DFT results

EAM (force field) predicts that NiAgCu2 (space group I-4m2) has a Hill-averaged shear modulus G$_H$ of 20.09 GPa, an aggregate Young's modulus Y (VRH) of 56.87 GPa, an elastic stiffness coefficient c$_{11}$ of 119.8 GPa, an elastic stiffness coefficient c$_{12}$ of 110.1 GPa, an elastic stiffness coefficient c$_{13}$ of 105.7 GPa and an elastic stiffness coefficient c$_{33}$ of 123.2 GPa.
HSE06 predicts that TiAuIn (space group F$\bar{4}$3m, #216) (remark: doubtful: it includes the strain energy of another functional's geometry) has a ΔE$_f$ of -0.29 eV atom⁻¹.
r²SCAN gives SrCa$_3$Ag$_6$Ga$_2$ (space group R3m, #160) a unit cell dimension a of 5.771 Å, a cell parameter along the c axis of 27.39 Å, a density ρ of 6.273 g/cc and an average nearest-neighbour interatomic distance of 2.964 Å.
PET-OMat-S (machine-learned potential) predicts that In$_3$GaSeS$_3$ (space group Pm, #6) has a volume of 27.3 Å3/atom.